Calculated properties

[r²SCAN on HSE06 geometries] diamond cubic silicon, defect pair of substitutional boron and chromium at an interstitial site (B_Si–Cr_i), charge +1, spin 2, about Cs symmetry, nucleus: Si with 1 B at 2.19 Å, 3 Si at 2.38 to 2.45 Å and 1 Cr at 2.61 Å, 2.61 Å from the atom with the most spin (remark: the isotropic part lacks core polarization): isotropic ²⁹Si hyperfine coupling a = 4.72 MHz, axial ²⁹Si hyperfine coupling b (A∥ = a + 2b) = -1.72 MHz